cesium nitrite (CsNO₂) (No. 152), substitutional Ca on the Cs site, host decomposition products as atomic reservoirs by r2SCAN with HSE06 band edges → midgap formation energy 2.42 eV
AgCdInSe₃ (silver cadmium indium selenide) (No. 8), interstitial H atom, at the allowed chemical potentials that minimize its formation energy by r2SCAN+rVV10 with HSE06 band edges → midgap formation energy 1.14 eV
zinc-blende magnesium sulfide, substitutional O on the S site, at the allowed chemical potentials that minimize its formation energy by r2SCAN with HSE06 band edges → midgap formation energy 1.21 eV
Al₂Ga₂As₂O₉ (No. 55), Ga antisite on the As site, at the allowed chemical potentials that minimize its formation energy by r2SCAN with HSE06 band edges (remark: further charges may be stable) → midgap formation energy 1.60 eV